compound; symmetry; case; theory; result
Mn2Ga6P; P-42_1m; -; DFT-r2SCAN; "theoretical density 5.96 g/cm^3; energy of cohesion 3.12 eV per atom; density of states at the Fermi energy 0.356 per eV per atom"
Fe3GaN4; I-42m; -; DFT-r2SCAN; "rigidity modulus 69 GPa; Young's modulus E 183 GPa"
ScBe4Al; F-43m; -; DFT-r2SCAN; "theoretical density 2.58 g/cm^3; energy of cohesion 3.83 eV per atom; density of states at the Fermi energy 0.317 per eV per atom"
NiN2O2F4; P-1; start: HSE06; spin-polarised G0W0@HSE06; energy of the lowest unoccupied d state relative to the CBM (G0W0 on HSE06) 4.18 eV